Simulation summary

When the reaction H* + H* → H2(g) (recombinative desorption) at neighbouring atoms of two dimers in one row (Si-H and Si-H) on otherwise clean Si(001)-2×1, with one As atom in the nearest like top site that isn't bonded to the site (2.36 nm² cell) is calculated with HSE06-D3(BJ)//r2SCAN+rVV10 (remark: not checked against measurements; a bare dimer is flat rather than buckled in some state), the reaction energy to the separated products is 1.95 eV and the ΔE_rxn (adsorbed products, before desorption) is 2.10 eV.
We ran DFT (r2SCAN) on W_Ge in diamond-cubic germanium (minimum-energy configuration at every charge state) (remark: the spin is unsure) and found that its V_rel (q = -1, E_F = VBM) is 4.2 Å3, its charge-state -1 relaxation volume, Fermi level pinned to the conduction band edge is -3.2 Å3, its minimum dE_f/dε over defect orientations for biaxial tensile strain in the (001) plane, q = -1, E_F at the VBM is -35 meV/%, its largest (most positive) strain derivative of the formation energy among defect orientations, (001) biaxial tension, charge state -1, Fermi level at the valence band maximum is -5 meV/%, its strain derivative of the defect formation energy for uniaxial stress along [110] (tensile strain positive), charge state -1, E_F at the VBM, minimum over defect orientations is -17 meV/% and its max. dE_f/dε over orientations (uniaxial stress ∥ [110], tensile ε > 0, q = -1, E_F = E_VBM) is -2 meV/%.
When phenol adsorbed on bare anatase TiO2(101) (undissociated, 0.86 molecules/nm²) is calculated with r2SCAN+rVV10, the adsorbate binding energy E_b (more negative = stronger binding) is -1.18 eV.
We ran DFT (r2SCAN) on polar orthorhombic (Pca21) HfO2 with Sc on 6.25% of the cation sites and compensating vacancies on 1.56% of the O sites (stress-free, one quasi-random Hf30Sc2O63 cell, uniform polarization reversal through the tetragonal structure) (remark: the same calculation in r2SCAN+rVV10 missed its lab check; real films switch at far lower fields) and found that its intrinsic E_c from the steepest slope of the path (forward) is 16.1 MV/cm and its intrinsic coercive field from the maximum slope of the switching path, backward is 15.2 MV/cm.
We ran DFT-LDA on α-PbO2-type TiO2 with 2 Y and 1 Mo both substituting for Ti per 8 formula units (lowest in energy of the arrangements tried, cell shape and volume relaxed) (remark: the same calculation in r2SCAN+rVV10 missed its lab check; the α-PbO2-type cell is partly reconstructed; these methods wrongly put other TiO2 phases below rutile; the α-PbO2-type cell's phonons weren't tested) and found that its E − E_rutile is -229.8 meV per formula unit.
We ran rev-vdW-DF2 on Al(acac)(CH3)2 adsorbed on Al/Ir-terminated IrAl(110) (acac: acetylacetonate) (remark: a bond is so stretched that an adsorbate may be little more than its pieces) and found that its minimum bond length from adsorbed-species aluminum to surface iridium is 2.56 Å, its d_min(Al_ads-Al_surf) is 2.76 Å, its minimum bond length from adsorbed-species carbon to surface iridium is 2.18 Å, its minimum bond length from adsorbed-species carbon to surface aluminum is 2.37 Å, its minimum bond length from adsorbed-species hydrogen to surface aluminum is 1.97 Å and its minimum bond length from adsorbed-species oxygen to surface aluminum is 1.85 Å.
When the gas-phase reaction [ZnH(SMe)]2 → 2 ZnH(SMe) is calculated with ωB97M(2)//PBE0-D3(BJ) (remark: not checked against measurements), the dissociation enthalpy (T = 298 K) is 116.1 kJ/mol.
When the reaction Al* + F* + Hhfac(g) → Al(hfac)* + HF(g) at a top Al atom (originally bonded to 5 F) on 5-fold site of α-AlF3(01-12) (1.92 nm² surface cell) is calculated with ωB97M-V//r2SCAN+rVV10 (remark: not checked against measurements), the reaction energy of the ligand uptake step is -1.21 eV.
When Si2H6* dissociation to 2 SiH3* on the Si termination of TaSi2(10-12) is calculated with harmonic transition-state theory on rev-vdW-DF2 (remark: this method missed its lab check on barriers; an adsorbate has partly split; it probably has a faster way to split; no saddle, as the path falls straight to the products), the log10(k_1/s⁻¹), forward step, T = 200 °C is 11.0, the log10(k_1/s⁻¹), forward step, T = 300 °C is 11.3 and the log10(k_1/s⁻¹), forward step, T = 400 °C is 11.4.
We ran r2SCAN+rVV10 on HfO2:Ba (6.25 cat%) in the monoclinic P21/c phase with compensating V_O on 3.12% of sites (epitaxially strained to the (001) plane of the polar phase at +2% biaxial strain, in its own lowest-energy orientation, single Hf30Ba2O62 SQS) (remark: not checked against measurements; the monoclinic phase is strongly distorted) and found that its average low-frequency dielectric constant at constant strain is 18.6, its clamped static ε_⊥ with the long axis and the twofold axis in-plane is 21.6, its orientationally averaged ε_∞ is 4.51, its smallest eigenvalue of the static ε_r tensor at zero strain change is 15.6, its intermediate principal static dielectric constant at constant strain is 18.5 and its greatest principal value of the static relative permittivity tensor at zero strain change is 21.9.
When 12.5% Si-substituted polar orthorhombic HfO2 (Pca21) with layer-by-layer dopant filling of adjacent cation planes normal to a (variable-cell relaxation to zero stress, Hf28Si4O64 supercell) is calculated with r2SCAN+rVV10 (remark: not checked against measurements), the lattice constant a is 5.177 Å, the b-axis length is 4.972 Å and the cell parameter c is 5.021 Å.
We ran LAK on r2SCAN geometries on an O atom (bonded to 2 Ga and 2 Zn; 3.54 Å from the defect) at interstitial H (charge +1; as a hydroxyl; nearest metals Zn at 2.5 Å, Zn at 2.5 Å, Zn at 2.5 Å, In at 2.6 Å and Zn at 3.1 Å) in non-crystalline In–Ga–Zn oxide with [In]:[Ga]:[Zn] = 1:3:6 (remark: such values missed their lab check; a learned potential made the glass) and found that its C_Q (e²qQ/h) of ¹⁷O is -2.53 MHz.
When the aqueous cleavage of the Si-O bond of Si(CH3)2(CH2OC(O)(C(CH3)(=CH2)))-OCH2CH3 by OH⁻ (microsolvated by 3 extra waters, 1 mol/L etchant, associative route) is calculated with PBE0-D3(BJ)/SMD//B3LYP-D4 (remark: this method missed its lab check), the free energy of the pre-reaction complex with respect to the isolated reactants at 25 °C is 32.4 kJ/mol, the ΔG at 25 °C from the separated reactants to the first transition state (Si–O bond formation with hydrogen transfer) is 64.5 kJ/mol, the ΔG(INT) vs. separated reactants (adduct, 25 °C) is 56.4 kJ/mol, the ΔG(isolated reactants → transition state 2) for cleavage of the Si–O bond at 25 °C is 65.1 kJ/mol and the Gibbs energy ΔG of the post-reactive complex relative to the reactants at infinite separation (25 °C) is -4.2 kJ/mol.
We ran PBEsol ΔSCF on r2SCAN geometries on O_As-O_As in ZB gallium arsenide (charge +2, atom: O with 3 Ga at 1.98 to 2.03 Å, part of the defect) (remark: such values missed their lab check; one k-point can split like atoms by about 0.3 eV; less sure, as charge may have moved towards the hole) and found that its O 1s core-level binding energy shift relative to substitutional O on the As site in charge state +1 is 0.20 eV.
We ran RPBE//rev-vdW-DF2 on the reaction Ru(cymene)(chd)* → Ru(cymene)* + chd* on Ru(10-15) (chd: 1,3-cyclohexadiene, cymene: p-cymene) and found that its forward activation barrier from the adsorbed reactant is 0.23 eV and its apparent activation barrier, referenced to the gas-phase reactant is -1.82 eV.
When the reaction ZnEt* → Zn* + Et* (further dissociation; following ZnEt2 → ZnEt* + Et*; the grafted Zn is bonded to three Mo of the surface) on bare Mo(110) (1.12 nm² cell) is calculated with r2SCAN+rVV10, the R(Zn-C) in the transition-state geometry, bond broken is 2.21 Å and the lower bound on the TS imaginary frequency is 81 1/cm.
When Yb-doped wurtzite GaN with Yb on 16.7% of cation sites (zero external stress, random alloy modelled by one Ga40Yb8N48 SQS) is calculated with r2SCAN+rVV10, the ECN of Ga is 4.0, the mean bond distance of Ga to its bonded neighbours is 1.957 Å, the ECN of Yb is 4.0, the mean bond distance of Yb to its bonded neighbours is 2.174 Å, the ECN of N is 3.8 and the mean bond distance of N to its bonded neighbours is 1.976 Å.
We ran PBEsol on r2SCAN geometries on an additional cobalt atom in the amorphous Si3N4 matrix (total charge +2, E_F halfway between the band edges, sample mean over cells with the metal at each cell's lowest-energy site) (remark: not checked against measurements; a learned potential made the glass; the guest binds to a flaw of the glass in some cells) and found that its incorporation energy with respect to bulk Co is 2.93 eV and its formation energy with μ_Co set to the energy of an isolated Co atom is -2.89 eV.
We ran RPBE//r2SCAN+rVV10 on the reaction 1/2 H2(g) → H(surface) on H adsorbed on clean Al(111), coverage 3.6 nm⁻² (0.83 nm² surface cell) (remark: r2SCAN+rVV10 missed its lab check) and found that its mean energy of reaction for building up this coverage from zero is 0.37 eV and its average reaction energy from 1.2 per nm² to this coverage is 0.38 eV.
We ran transition-state theory on PBEsol with r2SCAN+rVV10's prefactor on W/Cu(111) (single adatom, 3% biaxial tensile strain) (remark: not checked against measurements; only a scale, as the barrier is under 3 kT) and found that its hopping rate per path in the easiest direction at 25 °C is 5.4e+11 s⁻¹, its hopping rate per path in the easiest direction at 100 °C is 6.7e+11 s⁻¹, its hopping rate per path in the easiest direction at 250 °C is 8.4e+11 s⁻¹ and its hopping rate per path in the easiest direction at 400 °C is 9.5e+11 s⁻¹.
We ran PBEsol ΔSCF on r2SCAN+rVV10 geometries on an In atom (in C2H6In; bonded to 2 C, and to 2 F of the surface) of reacted InMe3 (split into C2H6In (on F) and CH3 (on Al)) on a-Al2O3 (7.2 F/nm²) (at a coverage of 0.90/nm²) (remark: not checked against measurements; one small patch, and a learned potential made the glass; the surface is metastable, as it has a lower form; other products may be lower) and found that its ΔBE(In 3d5/2) vs. In bonded to 3 C in InMe3(g) is 1.78 eV.
When the gas-phase dissociative ionization e⁻ + SiH(NHMe) → SiH⁺ + NHMe + 2 e⁻ is calculated with ωB97M-V//ωB97X-D3(BJ) (remark: not checked against measurements), the thermodynamic energy threshold E_thr at 0 K is 12.08 eV.
We ran rev-vdW-DF2 on PdH (palladium hydride) [Fm-3m] (remark: not checked against measurements; counts from a falsely ferromagnetic state of an element; has imaginary modes) and found that its harmonic-phonon reaction enthalpy for formation from solid Pd and H2 gas (298 K, 1 bar) is -0.093 eV/atom.
We ran rev-vdW-DF2 on Ir(CF3C(O)CC(CF3)O) adsorbed on Ir(111) and found that its longest C-F bond length in the adsorbate is 1.36 Å.
When ZrO2:Cd (3.12 cat%) in the monoclinic P21/c phase with compensating V_O on 1.56% of sites (zero external stress, random alloy modelled by one Zr31CdO63 SQS) is calculated with DFT-LDA (remark: not checked against measurements), the smallest pseudocubic lattice constant is 5.094 Å, the intermediate pseudo-cubic cell parameter is 5.180 Å and the long-axis lattice parameter of the pseudocubic cell is 5.254 Å.
We ran r2SCAN-D4//ωB97X-D3(BJ) on an intermediate formed when HfCl4 undergoes gas-phase ligand exchange with AlH3 to yield HfHCl3 and AlH2Cl (in the singlet state, with the new bonds and those yet to be cleaved) (remark: not checked against measurements) and found that its enthalpy at 298 K with respect to the infinitely separated reactants is -105.0 kJ/mol.
We ran rev-vdW-DF2 on N2 on an otherwise clean Co(0001) surface (undissociated, 1.19 molecules/nm²) (remark: the same calculation in r2SCAN+rVV10 missed its lab check) and found that its adsorbate binding energy E_b (more negative = stronger binding) is -0.57 eV.
When the product complex of the gas-phase ligand exchange BCl3 + Al(N(CH3)2)3 → BCl2N(CH3)2 + Al(N(CH3)2)2Cl (spin-zero state) is calculated with ωB97X-D3(BJ), the aluminum–chlorine distance for the bond that the reaction forms is 2.13 Å and the Mayer bond index of the Al-Cl bond that the reaction creates is 1.17.
We ran PBEsol + Boltzmann transport with a constant mean free path on Rh8Zn5B4 [Cmmm] (r2SCAN structure, axes c < a < b) (remark: not checked against measurements) and found that its relative resistivity change in a transverse magnetic field (orbital effect, averaged over three axes, B times mean free path of 100 T nm) is 2.9 %, its relative resistivity change in a transverse magnetic field (orbital effect, averaged over three axes, B times mean free path of 1000 T nm) is 68 %, its longitudinal Lorentz-force magnetoresistance Δρ/ρ_0 (three-axis mean, B × mean free path = 100 T nm) is 1.4 % and its longitudinal Lorentz-force magnetoresistance Δρ/ρ_0 (three-axis mean, B × mean free path = 1000 T nm) is 25 %.
When the reaction CH3O* → CH3* + O* on Ru/Si-terminated CsCl-type RuSi(110) is calculated with harmonic transition-state theory on rev-vdW-DF2 (remark: this method missed its lab check on barriers; the program warned about an electronic state), the log10(k_1/s⁻¹), forward step, T = 200 °C is -1.9, the log10(k_1/s⁻¹), forward step, T = 300 °C is 0.8, the log10(k_1/s⁻¹), forward step, T = 400 °C is 2.7 and the log10 k_b (s⁻¹ per site, unit coverages) at 300 °C is -1.6.
We ran DFT (r2SCAN) on migration of the B interstitial in rutile germanium dioxide [P4_2/mnm] (path: the lowest for long-range travel along one line, charge +3) (remark: not checked against measurements) and found that its energy barrier to migration with the cell volume changed hydrostatically by -1.5% is 1.088 eV, its energy barrier to migration with the cell volume changed hydrostatically by +1.5% is 1.005 eV, its E_m at -2% biaxial (001) in-plane strain is 1.220 eV, its E_m at +2% biaxial (001) in-plane strain is 0.838 eV, its lowest migration barrier over all orientations with uniaxial stress along [100] giving -1% strain is 1.028 eV and its lowest migration barrier over all orientations with uniaxial stress along [100] giving +1% strain is 0.975 eV.
We ran r2SCAN ΔSCF on HSE06 geometries on a Si atom (bonded to 3 O at 1.61 to 1.65 Å and 1 Si at 2.53 Å; 1.4 Å from the defect's centre; 4.7 Å into the amorphous SiO2 from the interface at the Si face (0001) of 4H-SiC) at an O vacancy (charge 0; 5.4 Å into the amorphous SiO2 from the interface at the Si face (0001) of 4H-SiC) in a stack of nitrided SiO2/4H-SiC (polar faces) (remark: atoms' shifts narrowly missed their lab check; one small model of the interface; the frozen core made Si's shifts 12% too large in test molecules) and found that its Si 2p binding energy shift with respect to the same atom without the defect is -0.67 eV.